Simulation summary

Formula & Space group & Theory & Formation energy referenced to the Cm phases of In5AlP4Sb2 and Ga5AlP4Sb2 [meV per atom] \\
\hline
In3Ga2AlP4Sb2 & Cm & SOGGA & 21.84 \\